Sc2Co4SnGe (No. 123)
functional: PBEsol
modulus of rigidity (G): 83 GPa
Young modulus: 213 GPa

CsPbBi (No. 19)
functional: HSE06
calculated minimum direct band gap: 1.33 eV
calculated band gap including spin-orbit coupling: 1.08 eV

Ni5SiB2 (No. 140), (114)-oriented surface, no spin
functional: r²SCAN
surface energy σ: 2.16 J/m²

orthorhombic-I zirconia (No. 61)
functional: r²SCAN
net magnetization: 0.00 μB per atom

LaNbF7 (No. 47)
functional: r2SCAN+rVV10
V/N: 17.1 Å3/atom

YbSiBr6 (No. 147)
functional: r2SCAN+rVV10
theoretical density: 3.94 g/cm³
ΔE vs. competing phases: 52 meV atom⁻¹
atomization energy per atom: 3.35 eV atom⁻¹

Nb2Mn3Ga (P63/mmc), double counting: fixed, bands: r2scan, kelvin: 600
functional: r2SCAN+DMFT at 600 K with a fixed double counting, paramagnetic
PM-state E_gap (DMFT): 0.0 eV
largest long-time local moment (z component, paramagnetic DMFT): 1.07 μB
largest instantaneous local magnetic moment along one axis from DMFT: 2.28 μB

Ba2FeCoZn2As4 (No. 115), double counting: fixed, bands: r2scan, kelvin: 600
functional: r2SCAN+DMFT at 600 K with a fixed double counting, paramagnetic
PM-state E_gap (DMFT): 0.0 eV
largest long-time local moment (z component, paramagnetic DMFT): 0.93 μB
largest instantaneous local magnetic moment along one axis from DMFT: 2.11 μB